First-principles data

amorphous In-Ga-Zn oxide (In:Ga:Zn = 4:2:3), O atom (bonded to 2 In and 2 Zn; 3.18 Å from the defect) at an O vacancy holding one H (charge -1; as H on metal; the missing O was bonded to 2 In and 2 Ga; nearest metals In at 1.5 Å, Zn at 1.7 Å, In at 2.3 Å, Ga at 2.8 Å and Ga at 3.7 Å) / LAK on r2SCAN geometries (remark: such values missed their lab check; a learned potential made the glass; metals trap two of the electrons, and in HSE06 such forms are almost never as stable as charge +1) / quadrupole coupling C_Q of ¹⁷O 1.04 MHz
Si(100)-(2×1), with one H on each dimer atom, band of the bend of CH bonded to two C and Ru (mixed with the skeletal bend at CH bonded to two C and Ru; the 6th highest in wavenumber of 6 such; 5 modes per cell) at the reacting site after the step Si-H* + RuCp2 → Si-Ru(C5H5)* + CpH, 1.2 nm² cell / DFT-PBEsol (remark: not checked against measurements; the product may have lower forms; rough, from few k-points) / infrared intensity (per cell, summed over both in-plane directions) 41 km/mol
AlMe3 adsorbed on Ge(100)-(2×1), with one SH and one H on each dimer, and every SH on the same side of the row, non-dissociative adsorption, θ = 0.78 nm⁻² / RPBE-D3//r2SCAN+rVV10 (remark: not checked against measurements; counts from the monomer, though the vapour can be largely dimers; at best metastable, as a reacted form is lower in r2SCAN+rVV10) / adsorption energy (negative if bound) -0.72 eV
W(NtBu)2(NMe2)2 adsorbed on β-Si3N4(0001) with 6.0 OH and 6.0 NH per nm², non-dissociative adsorption, θ = 0.67 nm⁻² / r2SCAN+rVV10 (remark: the surface is metastable, as it has a lower form) / deformation energy of the surface 0.48 eV / deformation energy of the adsorbate 0.38 eV / interaction energy of the deformed adsorbate and surface -1.91 eV / nonlocal dispersion term of the adsorption energy -0.71 eV
free pair of neutral arsenic and antimony atoms, minimum-energy electronic state among those found / scalar-relativistic r2SCAN / energy of the next electron configuration found above the lowest (0.8 Å apart) 0.44 eV / energy of the next electron configuration found above the lowest (0.9 Å apart) 0.84 eV
gas-phase dissociation AsMe2(iPr) → AsMe(iPr) + CH3 / ωB97M-V//ωB97X-D3(BJ) (remark: not checked against measurements) / bond dissociation energy at 0 K 2.78 eV
HfO2 (Pca21), W-for-Hf substitution (WHf), minimum-energy configuration at every charge state / hybrid DFT (HSE06) (remark: the supercell may bias an open shell's anisotropy; it may have changed its form; not checked against measurements) / transition level above the valence band top at +2% biaxial strain in the (001) plane (+1/0) 3.459 eV
bare W(110) vs. amorphous Si3N4 (4.3 nm⁻² NH2, 4.3 nm⁻² NH), initial uptake of Mo(CO)6 after the inhibitor bis(dimethylamino)dimethylsilane (100 Pa; a full layer wherever it stays), precursor partial pressure 10 Pa / transition-state theory on r2SCAN+rVV10 (no better than guessing on published processes) (remark: this method missed its lab check on sticking probabilities; first steps on ideal surfaces, not a film's selectivity; one patch of a glass that a learned potential made; the slab has a lower form; this approach missed its lab check on selectivity; uptake on W(110) is rough) / log10 of the uptake rate on W(110) over that on Si3N4 (150 °C) 8.7 / log10 of the uptake rate on W(110) over that on Si3N4 (250 °C) 6.7 / log10 of the uptake rate on W(110) over that on Si3N4 (350 °C) 5.3
product complex of the gas-phase silylation Mo(CH2CHCH2)Cp(CO)2 + Si2H6 → Mo(SiH3)Cp(CO)2 + SiH3CH2CHCH2, S = 0 / PBE0-D3(BJ)//ωB97X-D3(BJ) (remark: not checked against measurements) / enthalpy at 298 K relative to the separated reactants -42.6 kJ/mol
Co(CO)3(NO) bound to hydroxylated monoclinic ZrO2(-111), areal density of bridging OH 4.5/nm², non-dissociative adsorption, θ = 0.75 nm⁻² / r2SCAN+rVV10 / net Bader charge on the adsorbate -0.03 e / vacuum level shift on adsorption -0.25 eV
hydroxylated α-Al2O3(0001), with 15.3 bridging OH per nm², reaction O-MoCl4* + H2O → O-MoCl3(OH)* + HCl (co-reactant's ligand exchange; following O-H* + MoCl5 → O-MoCl4* + HCl; the grafted Mo is bonded to one O of the surface), 1.37 nm² cell / r2SCAN+rVV10 / zero-point correction to the activation barrier (from the adsorbed state) -0.03 eV / zero-point correction to the transition-state energy (relative to the separated reactants) 0.07 eV / zero-point correction to the adsorption energy before reaction 0.10 eV / zero-point correction to the reaction energy (from the separated reactants to the separated products) -0.05 eV
gas-phase dissociative ionization e⁻ + GaH2(NHMe) → GaH2⁺ + NHMe + 2 e⁻ / B2GP-PLYP-D3(BJ)//ωB97X-D3(BJ) (remark: not checked against measurements) / thermochemical threshold energy at 0 K 10.69 eV